First-principles data

[PBEsol] scandium tantalum oxide ScTaO4 (I41md): Debye temperature from elastic wave velocities = 545.1 K
[LDA] IrPtGe (F-43m): average volume per atom = 16 Å3/atom
[r²SCAN] ordered Mg0.4Zn0.6S0.2Se0.8 (R3m): lowest zone-center optical phonon frequency (negative if imaginary) = 37.42 cm^-1, average electronic part of the relative permittivity = 5.293, directionally averaged long-wavelength refractive index = 2.301, birefringence (n_e − n_o) = -0.043
[r²SCAN] indium gallium scandium phosphide InGaScP3 (P63mc), constrained to the InGaAlP3 lattice: average electronic part of the relative permittivity = 9.005, directionally averaged long-wavelength refractive index = 3.001
[vdW-DF3-opt2] ordered Al0.5Ga0.5N (P4/mmm) (remark: doubtful: it includes the strain energy of another functional's geometry): enthalpy of mixing ΔH_mix from the Fm-3m end members AlN and GaN = 34.16 meV per atom
[HSE03] ScNi4Ga intermetallic (Cmmm): calculated bandgap energy = 0.0 eV
[r²SCAN] Zr2AgGa intermetallic (P4/mmm): average volume per atom = 19 Å3/atom
[optB88-vdW] Bi2Sb2STe5 (R3m) (remark: doubtful: it includes the strain energy of another functional's geometry): heat of formation = -0.2 eV/atom
[PET-OMAD-S (machine-learned potential)] Nb2Ru intermetallic (I4/mmm) (remark: without LO-TO splitting): highest phonon wavenumber at q = 0 (without LO–TO splitting) = 242 cm^-1
[HSE06] K2ZnSnBi2 intermetallic (P3m1) (remark: doubtful: the cell is unstable against strain in DFT): C11 = 47.01 GPa, C12 = 18.24 GPa, C13 = 7.44 GPa, C33 = 29.40 GPa, C44 = -11.74 GPa
[PET-OMAD-S (machine-learned potential)] ordered Mg0.75Hg0.25S0.5Se0.5 (Pmm2): average volume per atom = 25 Å3/atom
[PBEsol] Ba2NiPt2 (P-3m1): density of states N(E) averaged over approximately E_F ± 0.4 eV = 0.896 states/eV per atom, shear modulus (VRH average) = 12.70 GPa, Hill-averaged Young's modulus = 32.83 GPa, C11 = 99.84 GPa, C12 = 25.89 GPa, C13 = 3.78 GPa